First-principles data

Within transition-state theory on optB88-vdW//r2SCAN+rVV10, the reaction O-[C3H9Si]* + RuCpEt(CO)2 → O-Ru(C5H5)(CO)2* + [C3H9Si]Et (RuCpEt(CO)2 = dicarbonyl(cyclopentadienyl)(ethyl)ruthenium) at a full inhibitor layer of (dimethylamino)trimethylsilane (bound by SiMe3(NMe2) + H* → SiC3H9* + C2H7N; 2.8 per nm²) on amorphous SiO2 with 4.1 OH per nm² (1.45 nm² cell, gas at 10 Pa) (remark: not checked against measurements; from a constrained structure, not a true saddle; one patch of a glass that a learned potential made; the slab has a lower form; with estimated vibrations) is found to have a log10 of the rate constant of the reaction from the adsorbed state in s⁻¹ (250 °C) of -25.3.
Within transition-state theory on optB88-vdW//r2SCAN+rVV10, the reaction N-H* + Ru(tmm)(CO)3 → N-Ru(CO)3(tmm·H)* (Ru(tmm)(CO)3 = tricarbonyl(trimethylenemethane)ruthenium) at a full inhibitor layer of butanoic acid (bound by nPrCOOH + NH2* → C4H7O2* + NH3; 4.3 per nm²) on amorphous Si3N4 with 4.3 NH2 and 4.3 NH per nm² (1.16 nm² cell, gas at 10 Pa) (remark: not checked against measurements; from a constrained structure, not a true saddle; its edge-sharing tetrahedra may be unusually reactive; one patch of a glass that a learned potential made; the slab has a lower form; the true top may be higher; with estimated vibrations) is found to have a log10 of the rate constant of the reaction from the adsorbed state in s⁻¹ (250 °C) of -11.0.